Am₄NiCu₃ (Pm) by DFT-r2SCAN -> mean Bader charge on americium atoms 0.87 e, mean Bader charge on nickel atoms -0.99 e, mean Bader charge on copper atoms -0.83 e
ZrCoSi₃ (Cmmm) by DFT-r2SCAN -> mean Bader charge on zirconium atoms 1.63 e, mean Bader charge on cobalt atoms -1.43 e, mean Bader charge on silicon atoms -0.07 e
Ba2ScO3Cl (P4/nmm) by DFT-r2SCAN -> mean Bader charge on barium atoms 1.54 e, mean Bader charge on scandium atoms 2.01 e, mean Bader charge on oxygen atoms -1.43 e, mean Bader charge on chlorine atoms -0.82 e
LiOsO3 (R-3c) by DFT-r2SCAN -> mean Bader charge on lithium atoms 0.91 e, mean Bader charge on osmium atoms 2.39 e, mean Bader charge on oxygen atoms -1.10 e